Simulation summary

Compound & System & Theory & Remark & Result \\
\hline
Si0.5Ge0.5(100), with OH on each dimer's Si and H on its Ge, on alternate sides of the row & reaction O-H* + Hf(NMe2)4 → O-Hf(NMe2)3* + HNMe2 (first ligand exchange), A = 1.22 nm² per surface cell & r2SCAN+rVV10 & one random arrangement of the alloy & product-state bond length of the newly formed Hf–O bond 1.98 Å \\
amorphous 5:1:6 indium-gallium-zinc oxide & O atom (bonded to 1 In and 3 Zn; to 4 Zn without the defect; 2.62 Å from the defect) at interstitial H (charge -1; as H on metal; nearest metals Zn at 1.7 Å, Zn at 1.7 Å, Zn at 1.8 Å, In at 2.9 Å and Zn at 3.3 Å) & HSE06 on r2SCAN geometries & such values missed their lab check; a learned potential made the glass; usually not the lowest form at this charge; includes a lasting rearrangement of the glass & ¹⁷O C_Q 3.68 MHz \\
the reaction NH3* + O* → NH2* + OH* on Si-terminated NiSi2(111) & - & harmonic transition-state theory on r2SCAN+rVV10//rev-vdW-DF2 & the same calculation in rev-vdW-DF2 missed its lab check on barriers; no saddle, as the path falls straight to the products & log10 of the backward rate constant in site⁻¹ s⁻¹ at 300 °C and unit coverages 1.5 \\
reaction CoSi(s) + SiH4(g) → CoSi2(s) + 2 H2(g) & - & optB88-vdW//rev-vdW-DF2 & not checked against measurements & ΔE$_{elec}$ of reaction -0.32 eV; Gibbs free energy change at 200 °C for gaseous reactants and products each at 1 bar -0.84 eV; Gibbs free energy change at 300 °C for gaseous reactants and products each at 1 bar -0.93 eV; Gibbs free energy change at 400 °C for gaseous reactants and products each at 1 bar -1.04 eV \\
gaseous Pt(OAc)2 & name: bis(acetato)platinum & ωB97M-V//ωB97X-D3(BJ) & - & ΔE$_{relax}$ (cation, neutral geometry → cation geometry) -0.23 eV \\
free pair of neutral cesium and platinum atoms & state: lowest found, energy reference: free atoms & scalar-relativistic MP2 & not checked against measurements; lacks spin-orbit coupling, which matters here & pair potential V(r) at r = 2 Å -0.244 eV; pair potential V(r) at r = 2.2 Å -2.331 eV; pair potential V(r) at r = 2.4 Å -2.890 eV \\
AlN with dual cation substitution by Mg (25%) and Hf (25%) in the layered-hexagonal (h-BN-type) phase, layers held planar & fully relaxed Al$_{24}$Mg$_{12}$Hf$_{12}$N$_{48}$ supercell, one special quasi-random structure & r2SCAN+rVV10 & not checked against measurements & energy relative to the wurtzite phase 29.2 meV per formula unit \\
Sn_In with added H near the a-Al$_2$O$_3$/a-In$_3$GaZn$_2$O$_8$ interface & 2.4 Å from interface 1 on the amorphous In$_3$GaZn$_2$O$_8$ side & HISS & one site in one model; not checked against measurements & energy change on passivation, atoms exchanged with H$_2$ molecules, Fermi level at midgap of amorphous In$_3$GaZn$_2$O$_8$ (negative if exothermic) -1.95 eV \\
octahedral-to-trigonal-bipyramidal conversion [Cd(OH)$_2$(H$_2$O)$_4$] → [Cd(OH)$_2$(H$_2$O)$_3$] in water (both S = 0) & balanced with H2O(l) & ωB97M-V/SMD//B3LYP-D4 with 12 explicit outer waters and a learned potential's vibrations & not checked against measurements; unsure by about 10 kJ/mol & change in standard Gibbs free energy at 25 °C 7.0 kJ/mol \\
N occupying the oxygen site in amorphous 10:1:1 In-Ga-Zn oxide & O position with first-shell In at 2.09, 2.15, 2.18 Å in the undefected host, E$_F$ at the CB minimum, (1/2)N$_2$ and (1/2)O$_2$ as energy references & DD-PBE0 & a learned potential made the glass; not checked against measurements, and a related check on crystals missed; a single hole may be bound too weakly; one site in one model & formation energy in charge state 0 4.53 eV \\
bare ruthenium(0001) & reaction C7H5O* + H2O → benzaldehyde + OH* at a full inhibitor layer of benzaldehyde (bound by benzaldehyde → C7H5O* + ½ H2; 2.5 per nm²), A = 1.57 nm² per cell & RPBE//r2SCAN+rVV10 & r2SCAN+rVV10 missed its lab check on layers' densities and losses; includes a rearrangement of the surface & E$_{TS}$ − E$_{IS}$, with the adsorbed state as initial state (IS) 1.27 eV \\
bare Mo(110) as against amorphous SiO$_2$ with 4.1 × 10¹⁴ OH/cm² & initial uptake of MoCl5 after the inhibitor pinacolborane (100 Pa; a full layer wherever it stays), p$_{precursor}$ = 10 Pa & transition-state theory on optB88-vdW//r2SCAN+rVV10 (no better than guessing on published processes) & r2SCAN+rVV10 missed its lab check on sticking probabilities; first steps on ideal surfaces, not a film's selectivity; one patch of a glass that a learned potential made; the limits are for a further step that takes 1 s or no time; the slab has a lower form; this approach missed its lab check on selectivity; uptake on Mo(110) is rough; uptake on SiO2 is rough & lower limit of log10 r$_{uptake}$(Mo(110)) − log10 r$_{uptake}$(SiO$_2$) at 400 °C -3.7; lower limit of log10 r$_{uptake}$(Mo(110)) − log10 r$_{uptake}$(SiO$_2$) at 550 °C -5.6; upper bound of log_10(r_Mo(110)/r_SiO$_2$), r = uptake rate, at 400 °C 0.4; upper bound of log_10(r_Mo(110)/r_SiO$_2$), r = uptake rate, at 550 °C -2.7 \\